formula; space group; theory; formation enthalpy [eV/atom]
MgZn4S5; Imm2; r²SCAN; -1.1